DFT results

According to r²SCAN, Pt₃P₃S₃Cl (space group Cc, monoclinic) has a volume per atom of 21 Å3/atom.
At the r2SCAN+U level, GdTiMoO6 (space group P21/c) shows a volume per atom of 12 Å3/atom.